Simulation summary

Q: What does r2SCAN give for Ra2InNbO6 (Fm-3m, no. 225)?
A: The electrons per atom (filled shells, O 2p) is 5.1 and the band centre from the valence band top (filled shells, O 2p) is -1.58 eV.

Q: What does r²SCAN+U give for Sr2Pb2SmCu3O8 (P4/mmm, no. 123)?
A: The electrons per atom (filled shells, Pb 6s) is 1.8, the band centre from the valence band top (filled shells, Pb 6s) is -6.65 eV, the electrons per atom (filled shells, Pb 6p) is 1.2, the band centre from the valence band top (filled shells, Pb 6p) is -3.22 eV, the electrons per atom (filled shells, Sm 5d) is 1.3 and the band centre from the valence band top (filled shells, Sm 5d) is -3.67 eV.

Task: estimate the r2SCAN result for V2Pd4Pt3 (C2/m, no. 12).
Answer: electrons per atom (filled shells, V 3d) 3.7, band centre from the Fermi level (filled shells, V 3d) -2.04 eV, electrons per atom (filled shells, Pd 4d) 9.2, band centre from the Fermi level (filled shells, Pd 4d) -3.20 eV, electrons per atom (filled shells, Pt 5d) 9.0 and band centre from the Fermi level (filled shells, Pt 5d) -3.47 eV

Task: estimate the r2SCAN result for Ni3Bi4 (C2/m, no. 12).
Answer: electrons per atom (filled shells, Ni 3d) 8.9, band centre from the Fermi level (filled shells, Ni 3d) -1.89 eV, electrons per atom (filled shells, Bi 6s) 1.9, band centre from the Fermi level (filled shells, Bi 6s) -11.13 eV, electrons per atom (filled shells, Bi 6p) 3.3 and band centre from the Fermi level (filled shells, Bi 6p) -3.23 eV

Task: estimate the r2SCAN result for Ti4GeSbN2 (P-6m2, no. 187).
Answer: electrons per atom (filled shells, Sb 5s) 1.6, band centre from the Fermi level (filled shells, Sb 5s) -10.36 eV, electrons per atom (filled shells, Sb 5p) 3.5, band centre from the Fermi level (filled shells, Sb 5p) -4.14 eV, electrons per atom (filled shells, N 2p) 4.1 and band centre from the Fermi level (filled shells, N 2p) -5.54 eV

Q: What does r2SCAN give for Cs2KAl3F12 (R-3m)?
A: The electrons per atom (filled shells, F 2p) is 5.7 and the band centre from the valence band top (filled shells, F 2p) is -1.69 eV.

Task: estimate the r2SCAN result for GdCuO3 (R-3c, no. 167).
Answer: electrons per atom (filled shells, O 2p) 4.9 and band centre from the valence band top (filled shells, O 2p) -3.01 eV

Task: estimate the r2SCAN result for La2NiRh3Sn4 (P-4m2, no. 115).
Answer: electrons per atom (filled shells, Rh 4d) 8.5, band centre from the Fermi level (filled shells, Rh 4d) -2.37 eV, electrons per atom (filled shells, Sn 5s) 1.3, band centre from the Fermi level (filled shells, Sn 5s) -7.84 eV, electrons per atom (filled shells, Sn 5p) 2.7 and band centre from the Fermi level (filled shells, Sn 5p) -2.97 eV

Q: What does r2SCAN give for vanadium monoarsenide (VAs) (I41md, no. 109)?
A: The electrons per atom (filled shells, V 3d) is 4.0, the band centre from the Fermi level (filled shells, V 3d) is -1.92 eV, the electrons per atom (filled shells, As 4s) is 1.6, the band centre from the Fermi level (filled shells, As 4s) is -11.66 eV, the electrons per atom (filled shells, As 4p) is 3.7 and the band centre from the Fermi level (filled shells, As 4p) is -3.87 eV.

Task: estimate the r2SCAN result for MgPd5In4 (P4/mmm, no. 123).
Answer: electrons per atom (filled shells, Pd 4d) 9.4, band centre from the Fermi level (filled shells, Pd 4d) -3.30 eV, electrons per atom (filled shells, In 5s) 1.0, band centre from the Fermi level (filled shells, In 5s) -6.73 eV, electrons per atom (filled shells, In 5p) 2.1 and band centre from the Fermi level (filled shells, In 5p) -3.85 eV

Task: estimate the r2SCAN result for ThCr2Ge2 (I4/mmm, no. 139).
Answer: electrons per atom (filled shells, Th 6d) 2.8, band centre from the Fermi level (filled shells, Th 6d) -2.91 eV, electrons per atom (filled shells, Th 5f) 0.5, band centre from the Fermi level (filled shells, Th 5f) -1.90 eV, electrons per atom (filled shells, Cr 3d) 5.0 and band centre from the Fermi level (filled shells, Cr 3d) -2.29 eV

Q: What does r2SCAN give for CaNi2Al3 (Cmcm)?
A: The electrons per atom (filled shells, Ni 3d) is 8.9, the band centre from the Fermi level (filled shells, Ni 3d) is -2.24 eV, the electrons per atom (filled shells, Al 3p) is 2.5 and the band centre from the Fermi level (filled shells, Al 3p) is -3.17 eV.